Computed values

Crystal & Space group & System & Method & Remark & Result \\
\hline
RhGaSe$_{3}$ & - & neutral Rh-site vacancy in a sheet, 20-atom host supercell & HSE & doubtful: the moment doesn't fit the electron count, so bands are partly filled on this k-mesh & computed width of the largest electronic gap close to E$_{F}$ 0.746 eV; computed occupied-unoccupied gap 0.352 eV; total spin magnetic moment of the cell 0.514 μ_B; largest local spin magnetic moment μ$_{spin}$ 0.264 μ_B \\
Pd$_{5}$Sn & - & (110) surface slab, ~9 Å thick ({111} of the parent cubic lattice), outermost Pd replaced by Pt & HSE & - & WF 5.4 eV \\
åkermanite (Ca$_{2}$MgSi$_{2}$O$_{7}$) & - & Cu on the Mg site, substituted fraction x = 1/4 & HSE & - & substitution energy E$_{sub}$ 4.6 eV \\
Rb2MgFeH6 & P-3m1 & (11-20) surface, 6.0 Å film & v2-sregTM & - & ionization potential 2.4 eV \\
LaAlSi$_{2}$ & P$\bar{3}$m1, #164 & (11$\bar{2}$0) surface, slab thickness = 6.2 Å & PET-MAD-S 1.6 (machine-learned potential) & - & surface formation energy 1.0 J/m² \\
tetragonal GeP & I4mm, #107 & (110) surface, slab thickness = 12.5 Å & LDA & - & DOS within ~0.2 eV of E$_{F}$ 0.368 states/eV per atom \\
Hf2ZrTaSi2 & Fmm2 & Nb substituting for Hf, 1 in 12 & r2SCAN+SOC & doubtful: it includes the strain energy of another functional's geometry & substitution energy E$_{sub}$ 0.3 eV \\
Sr$_{2}$MgPd$_{3}$Ge$_{4}$ & P$\bar{4}$m2, #115 & neutral Mg on the Pd site (5-fold site), 30-atom cell, chemical potentials of the pure elements & r²SCAN & - & formation energy E$_{f}$ 1.1 eV \\
Ge4RuP4 & P1 & - & GGA-PBEsol & - & computed energy band gap 1.0 eV \\
Ni$_{3}$Al & Pmmn, #59 & (100) surface, slab thickness = 6.1 Å & GGA-PBEsol & - & DOS within ~0.2 eV of E$_{F}$ 1.522 states/eV per atom \\
CsKPdH$_{4}$ & I$\bar{4}$m2, #119 & Rb on the Cs site, substituted fraction x = 1/4 & MACE-MPA-0 (machine-learned potential) & - & substitution energy E$_{sub}$ -0.1 eV \\
CaSiN$_{2}$ & I$\bar{4}$2d, #122 & - & PET-OMat-S (machine-learned potential) & - & ΔE$_{f}$ -1.3 eV/atom \\
Sn$_{2}$GeN$_{4}$ & Imma, #74 & - & GGA-PBEsol & - & electron band mass 0.11 m₀ \\
MgYCoCu$_{3}$ & R3m, #160 & - & LDA & doubtful: it includes the strain energy of another functional's geometry & alloy formation enthalpy from the F$\bar{4}$3m parent compounds MgYCu$_{4}$ and MgYCo$_{4}$ 14.34 meV per atom \\
Ir$_{6}$CoNi & C2/m, #12 & - & r2SCAN+rVV10 & - & DOS within ~0.4 eV of E$_{F}$ 0.929 states/eV per atom; near-E$_{F}$ spin polarization -17.00 %; largest local spin magnetic moment μ$_{spin}$ 2.002 μ_B \\
CrPt$_{2}$Pd & P4/mmm, #123 & neutral Pt on the Cr site, 32-atom host supercell & AM05 & - & DOS within ~0.4 eV of E$_{F}$ 1.208 states/eV per atom; near-E$_{F}$ spin polarization 46.12 %; total spin magnetic moment of the cell 16.14 μ_B; largest local spin magnetic moment μ$_{spin}$ 2.611 μ_B \\
Sc$_{2}$IrCrO$_{8}$ & Cmmm, #65 & neutral Sc-site vacancy, 24-atom host supercell & LDA & - & DOS within ~0.4 eV of E$_{F}$ 0.444 states/eV per atom; near-E$_{F}$ spin polarization 0.05 %; total spin magnetic moment of the cell 0.985 μ_B; largest local spin magnetic moment μ$_{spin}$ 1.001 μ_B \\
Ca$_{2}$Ni$_{3}$CuSi$_{2}$ & P3m1, #156 & - & HSE12s & - & computed energy band gap 0.0 eV \\
Ti$_{3}$IrCo$_{2}$ & P4/mmm, #123 & - & GGA-PBEsol & - & lattice constant a 2.938 Å; unit-cell parameter c 9.286 Å \\
Hf$_{2}$SnS$_{5}$Se & - & 2D form & vdW-DF3-opt2 & - & ionization potential 6.5 eV \\
CrFeCo$_{4}$Al$_{2}$ & R$\bar{3}$m, #166 & Cd on the Al site, Cd doping level: 25% & AM05 & - & DOS within ~0.4 eV of E$_{F}$ 0.824 states/eV per atom; near-E$_{F}$ spin polarization 44.82 %; total spin magnetic moment of the cell 15.15 μ_B; largest local spin magnetic moment μ$_{spin}$ 2.656 μ_B \\
HfMnO4 & P2/c & - & GGA-PBEsol & not the ground state & largest local spin magnetic moment μ$_{spin}$ 2.442 μ_B \\
B2NP & R3m & - & PET-MAD-S 1.6 (machine-learned potential) & without LO-TO splitting & highest optical phonon frequency at Γ 1128 cm⁻¹ \\
MnGeO$_{3}$ & C2/c, #15 & (001) surface, slab thickness = 7.7 Å & HSE & not the ground state & ionization potential 6.2 eV \\
ZrSnPtS$_{6}$ & P3m1, #156 & - & HSE06+D3(BJ) & - & computed width of the largest electronic gap close to E$_{F}$ 1.278 eV; computed occupied-unoccupied gap 1.278 eV \\
Fe$_{2}$CoNi & Pmmm, #47 & (110) surface, slab thickness = 8.1 Å & GGA-PBEsol & - & surface formation energy 2.5 J/m² \\
CuTiGe & Pnma & - & HSE & - & computed energy band gap 0.0 eV \\
Ir$_{2}$PdGa$_{3}$ & P4/mmm, #123 & (101) surface, slab thickness = 11.2 Å & GGA-PBEsol & - & WF 4.4 eV \\
RbNaSe & P4/nmm, #129 & - & GGA-PBEsol & - & electron band mass 0.23 m₀ \\
HfNi$_{2}$Si$_{2}$ & I4/mmm, #139 & Ag on the Ni site, substituted fraction x = 1/10 & GGA-PBEsol & - & DOS within ~0.4 eV of E$_{F}$ 0.511 states/eV per atom \\
Ir$_{2}$RhAl$_{8}$ & Immm, #71 & (001) surface, slab thickness = 5.7 Å & HSE12s & - & DOS within ~0.2 eV of E$_{F}$ 0.311 states/eV per atom \\
BaZrPd2Sb2 & P-3m1 & - & GGA-PBEsol & - & computed energy band gap 0.0 eV \\